Calculated properties

r²SCAN predicts that a two-dimensional crystal of InSb₂Se₄Br has an EA of 4.31 eV.
PBE+D3(BJ) gives a (11-20)-oriented surface of GaAlN₂ (space group P3m1) (4.7-Å-thick slab) an EA of 3.82 eV.
HSE06@PBE gives a two-dimensional crystal of Sn₅ZnO₆ (space group Pm) (1-layer-thick film) (remark: doubtful) an EA of 2.32 eV.
RPBE+D3 predicts that a sheet of Bi2Sb2SeS2Te3 has an EA of 4.57 eV.